Formula & Case & Functional & Remark & Result \\
\hline
Ga-Zn-O in the amorphous phase (Ga:Zn at. ratio 2:1) & O atom (bonded to 3 Ga at 1.83 to 1.98 Å) (the lower in coupling of 2 such), defect-free quenched configuration #2 & LAK on r2SCAN geometries & such values missed their lab check; a learned potential made the glass & C_Q(¹⁷O) 3.96 MHz \\
amorphous InGaZnO4 & O atom (bonded to 2 In and 1 Zn; 3.33 Å from the defect) at interstitial H (charge -1; as H on metal; nearest metals In at 1.7 Å, Ga at 2.4 Å, In at 2.6 Å, In at 3.1 Å and In at 3.2 Å) & LAK on r2SCAN geometries & such values missed their lab check; a learned potential made the glass; usually not the lowest form at this charge & C_Q(¹⁷O) 4.61 MHz \\
In$_{2}$O$_{3}$ with an amorphous structure & O atom (bonded to 4 In; 3.11 Å from the defect) at interstitial H (charge -1; as a hydroxyl; nearest metals In at 2.7 Å, In at 2.7 Å, In at 2.8 Å, In at 3.0 Å and In at 3.1 Å) & LAK on r2SCAN geometries & such values missed their lab check; a learned potential made the glass; it may ionize in a larger cell; metals trap two of the electrons, and in HSE06 such forms are almost never as stable as charge +1 & C_Q(¹⁷O) -1.95 MHz \\
amorphous In-Ga-Zn oxide (In:Ga:Zn = 2:1:1) & O atom (bonded to 3 In at 2.04 to 2.06 Å), defect-free, quenched sample 4 & LAK on r2SCAN geometries & such values missed their lab check; a learned potential made the glass & C_Q(¹⁷O) 4.32 MHz \\
amorphous InGaZnO_x (In/Ga/Zn molar ratio 4/2/3) & O atom (bonded to 1 In, 1 Ga and 1 Zn; 2.83 Å from the defect) at interstitial H (charge -1; as H on metal; nearest metals In at 1.8 Å, Ga at 2.3 Å, Ga at 2.7 Å, Zn at 2.8 Å and Zn at 3.0 Å) & HSE06 on r2SCAN geometries & such values missed their lab check; a learned potential made the glass; usually not the lowest form at this charge & C_Q(¹⁷O) 5.28 MHz \\
amorphous InGaZnO_x (In/Ga/Zn molar ratio 1/3/6) & O atom (of a hydroxyl; neighbours Zn at 1.97 Å (which has 4 O), In at 2.15 Å (5 O); H at 0.970 Å; 0.97 Å from the defect) at interstitial H (charge +1; as a hydroxyl; nearest metals Zn at 2.5 Å, In at 2.5 Å, Zn at 2.8 Å, In at 2.8 Å and Zn at 2.8 Å) & LAK on r2SCAN geometries & such values missed their lab check; a learned potential made the glass; the sign means little, as η is near 1 & C_Q(¹⁷O) -7.47 MHz; quadrupolar asymmetry 0.77 \\
amorphous InGaZnO_x (In/Ga/Zn molar ratio 1/1/4) & O atom (bonded to 1 In, 1 Ga and 1 Zn; to 1 In, 1 Ga and 2 Zn without the defect; 2.87 Å from the defect) at an O vacancy holding two H (charge +2; as one H on metal and a hydroxyl; the missing O was bonded to 1 In and 3 Zn; nearest metals Zn at 1.9 Å, Zn at 2.0 Å, Zn at 2.4 Å, In at 2.6 Å and Ga at 3.1 Å) & LAK on r2SCAN geometries & such values missed their lab check; a learned potential made the glass & C_Q(¹⁷O) 4.05 MHz \\
amorphous InGaZnO_x (In/Ga/Zn molar ratio 2/2/1) & O atom (bonded to 1 In and 2 Ga at 1.81 to 2.07 Å), defect-free quenched configuration #1 & r2SCAN with semicore states & such values missed their lab check; a learned potential made the glass & C_Q(¹⁷O) 5.69 MHz \\
In-Ga-O in the amorphous phase (In:Ga at. ratio 1:1) & O atom (bonded to 1 In and 2 Ga; 3.84 Å from the defect) at an O vacancy holding two H (charge +2; as one H on metal and a hydroxyl; the missing O was bonded to 1 In and 2 Ga; nearest metals Ga at 1.6 Å, In at 2.1 Å, Ga at 2.7 Å, Ga at 3.0 Å and In at 3.2 Å) & r²SCAN & such values missed their lab check; a learned potential made the glass & C_Q(¹⁷O) 4.77 MHz; quadrupolar asymmetry 0.66 \\
amorphous InGaZnO_x (In/Ga/Zn molar ratio 10/1/1) & O atom (bonded to 3 In and 1 Ga at 1.87 to 2.25 Å), defect-free quenched configuration #1 & LAK on r2SCAN geometries & such values missed their lab check; a learned potential made the glass & C_Q(¹⁷O) 1.76 MHz \\
Ga$_{2}$O$_{3}$ with an amorphous structure & O atom (bonded to 3 Ga; 2.40 Å from the defect) at an O vacancy (charge 0; the missing O was bonded to 4 Ga; nearest metals Ga at 1.4 Å, Ga at 2.0 Å, Ga at 2.1 Å, Ga at 2.2 Å and Ga at 3.4 Å) & HSE06 on r2SCAN geometries & such values missed their lab check; a learned potential made the glass & C_Q(¹⁷O) 4.88 MHz \\
amorphous InGaZnO_x (In/Ga/Zn molar ratio 4/1/1) & O atom (bonded to 2 In and 1 Ga; 3.23 Å from the defect) at interstitial H (charge -1; as H on metal; nearest metals In at 1.9 Å, In at 2.2 Å, In at 2.5 Å, In at 2.6 Å and Zn at 3.2 Å) & LAK on r2SCAN geometries & such values missed their lab check; a learned potential made the glass; usually not the lowest form at this charge; includes a lasting rearrangement of the glass & C_Q(¹⁷O) 4.78 MHz \\